Simulation summary

RbPrSe₂ (R3̄m) | r²SCAN+rVV10 | average on-site force constant of Rb: 35 N/m | average on-site force constant of Pr: 110 N/m | average on-site force constant of Se: 78 N/m